Simulation summary

γ-InSe, nanosheet, 1 layer / HSE06 / ionization energy 6.51 eV